Computed values

compound  space group  system  method  remark  change in the work function from the clean surface's [eV]
Ru  P6₃/mmc  gold impurity atom on the (0001) facet, one Au adatom attached every 8.1 Å along the close-packed, square-faceted A step, on unreconstructed vicinal (01-19) with alternating A and B steps an average of 10.5 Å apart  DFT-PBEsol  converged only to about 0.04 eV  0.02
Cu  Fm-3m  atomic F adsorbate on the (111)-oriented surface, F adsorbed at a mid-terrace hcp site, coordinated to 3 terrace Cu atoms, on unreconstructed stepped (557) with 12.4 Å terraces and close-packed, square-microfacet A steps, one F every 7.6 Å along the step direction  DFT-PBEsol  converged only to about 0.04 eV  0.19